Simulation summary

Q: What does PBE0-D3(BJ)//ωB97X-D3(BJ) give for the gas-phase electron-impact ion-pair formation GeH2Cl + e⁻ → GeH2⁺ (weakly bound complex) + Cl⁻ + e⁻ (remark: not checked against measurements)?
A: The thermochemical threshold E_th(0 K) is 8.42 eV.

Q: What does scalar-relativistic r2SCAN give for the silicon–iron neutral-atom pair in isolation (lowest electronic state found, positive if the Fe end is positive)?
A: The dipole at 1.8 Å internuclear separation is 1.45 D and the dipole at 2 Å internuclear separation is 1.76 D.

Task: estimate the r2SCAN+rVV10 result for one H2O molecule in amorphous SiOₓ with x = 1.75 (modelled as Si40O70) (at one cell's lowest site, centred 2.82 Å from the nearest atom of the undisturbed glass, closest contact H to O 2.11 Å, at rest) (remark: the glass is a bond-switching model).
Answer: net Bader charge on the molecule 0.00 e, bond length (maximum over the molecule's bonds) 0.971 Å, maximum atomic displacement of the glass 0.07 Å and strain energy E_strain of the host glass 0.05 eV

As measured, ZrSi2 (Cmcm) has a work function of 3.9 eV.
Task: estimate the rev-vdW-DF2 result for the (111) surface of ZrSi2 (space group Cmcm) (outer planes as cut: Si2/Si/Zr/Zr at depths of 0.0/0.8/0.9/1.7 Å, axes: 3.7 × 14.8 × 3.7 Å) (remark: not checked against measurements).
Answer: vacuum work function 4.6 eV

Q: What does r²SCAN give for ZnO (space group P6_3mc) doped with 5.9×10²⁰ cm⁻³ of Si replacing 1.39% of the Zn atoms (periodic array of neutral dopants, at the undoped r2SCAN lattice, no spin-orbit coupling) (remark: not checked against measurements)?
A: The change in energy with doping of the lowest level arising from valence band edge splitting is -0.309 eV, the spectral weight of the lowest sublevel of the split valence band edge is 17 %, the valence band edge shift due to doping (second split component from the bottom) is 0.055 eV and the spectral weight carried by the second-lowest component of the split valence band maximum is 73 %.

Task: estimate the LAK on r2SCAN geometries result for an In atom (neighbours O at 2.10, 2.14, 2.19 and 2.37 Å; nearest metal In at 3.06 Å; 2.04 Å from the defect) with the most spin in its sphere at an O vacancy (charge +1; the missing O was bonded to 3 In; nearest metals In at 2.0 Å, In at 2.3 Å, In at 2.4 Å, Ga at 3.3 Å and Ga at 3.7 Å) in a-InGaZnO4 at a low density of 4.75 g/cm³ (remark: a learned potential made the glass; this form is never the stable one in HSE06).
Answer: integrated s spin density within the atom's PAW sphere 0.129 electrons, on-site p spin magnetisation within the PAW radius 0.065 electrons and d-orbital spin population in the atom's PAW sphere 0.002 electrons

Task: estimate the transition-state theory on rev-vdW-DF2//r2SCAN+rVV10 result for tetrakis(dimethylamido)hafnium adsorbed on a full inhibitor layer of hexanethiol (bound by HexSH → C6H13S* + ½ H2; 6.1 per nm²) on pristine Cu(111) (1.48 nm² cell, gas at 10 Pa) (remark: not checked against measurements; with estimated vibrations).
Answer: log10(equilibrium coverage) of the molecularly adsorbed species at 250 °C, as a fraction of sites and with reactions neglected -12.3

Q: What does ωB97M-V/SMD//B3LYP-D4 give for the aqueous reaction in which ethaneperoxoic acid oxidizes Si(OH)F2-H at its Si–H bond (3 further explicit waters, etchant at 1 mol/L, an alternative to the lowest path found, multistep oxidation) (remark: this method missed its lab check; probably too high, as this functional overestimates saddles with a long O-O bond)?
A: The Gibbs free energy of activation ΔG‡ at 25 °C for the greatest climb from the reactants or any previously reached minimum is 85.3 kJ mol⁻¹.

Task: estimate the optB88-vdW//r2SCAN+rVV10 result for bis(ethylcyclopentadienyl)ruthenium adsorbed on a full inhibitor layer of butylphosphonic acid (bound by BuPO3H2 → PC4H10O3* + ½ H2; 5.6 per nm²), less one molecule per cell, on bare TiN(100) (1.78 nm² cell) (remark: not checked against measurements).
Answer: energy of molecular adsorption, with negative values meaning bound -0.80 eV

Task: estimate the optB88-vdW//rev-vdW-DF2 result for the reaction Mo(CH2CHCH2)Cp(CO)2* → MoCp(CO)2* + CH2CHCH2* on Mo(321) (remark: the same calculation in rev-vdW-DF2 missed its lab check; the barrier may be far too high, as the path may not begin at the reactant's lowest pose; no saddle was found on the path).
Answer: E_a along the proposed path (from the adsorbed reactant) 0.73 eV and E_max of the proposed path vs. gas-phase reactant -4.45 eV

Q: What does scalar-relativistic PBE0 give for an isolated pair of neutral Be and Co atoms (lowest electronic state found, head-on collision, by centre-of-mass energy) (remark: not checked against measurements)?
A: The turning-point distance for a collision energy of 1 eV is 1.455 Å, the turning-point distance for a collision energy of 3 eV is 1.305 Å, the turning-point distance for a collision energy of 10 eV is 1.088 Å, the turning-point distance for a collision energy of 30 eV is 0.867 Å, the turning-point distance for a collision energy of 100 eV is 0.650 Å and the turning-point distance for a collision energy of 300 eV is 0.4619 Å.

Q: What does HSE give for a H interstitial paired with a Si atom occupying an Y lattice site in cubic Y2O3 (in its lowest form at each charge) (remark: not checked against measurements)?
A: The V_rel (q = 0) is 1.5 Å³, the formation energy sensitivity to equibiaxial tensile strain in the (001) plane for the defect with charge 0, ∂E_form/∂ε is -15 meV/%, the dE_f/dε for uniaxial stress ∥ [110] (ε > 0 in tension, q = 0, min. over orientations) is -33 meV/% and the maximum ∂E_form/∂ε over orientations, uniaxial tension along [110] with lateral relaxation, charge state 0 is 22 meV/%.